Calculated properties

Q: What does LDA give for a rhombohedral SrNbO3(11-20) slab (space group #167) (5.7 Å film)?
A: The average DOS within approximately ±0.2 eV of the Fermi level is 0.566 states/eV per atom.

Q: What does HSE06 give for the W_Zr defect in rhombohedral Y3ZrO (space group #166) (1 in 7) (remark: doubtful: it includes the strain energy of another functional's geometry)?
A: The substitution energy E_sub is 1.4 eV.

Q: What does r2SCAN+SOC give for Bi substituting for Cu in CuAu-ordered CuInS2 (space group P-4m2) (1 in 8) (remark: doubtful: it includes the strain energy of another functional's geometry)?
A: The substitution energy E_sub is 2.5 eV.

Task: estimate the DD-RSH-CAM result for a neutral S vacancy (site 3 of 3) in GaS (space group C2/m) (36-atom cell).
Answer: calculated largest gap near E_F 2.445 eV and calculated electronic gap between occupied and empty levels 2.445 eV
When undoped GaS (phase not stated) is measured, the band gap is 2.5 eV (indirect, bulk).

Q: What does HISS give for monoclinic La4Fe4Si5Ge3 (space group #8)?
A: The average DOS within approximately ±0.4 eV of the Fermi level is 0.333 states/eV per atom.

Q: What does r2SCAN give for monoclinic ordered Hf2.5Zr0.5O (space group #5)?
A: The formation energy per atom is -1.5 eV atom⁻¹.

Task: estimate the PBEsol+D3 result for monoclinic Ba2BiSb3O8 (space group #8).
Answer: hole effective mass (harmonic mean over directions) 1.390 m_0

Q: What does PBEsol give for the Hf_Ir^× defect in hexagonal HfIr3B4 (space group #176) (32-atom cell)?
A: The average DOS within approximately ±0.4 eV of the Fermi level is 0.272 states/eV per atom.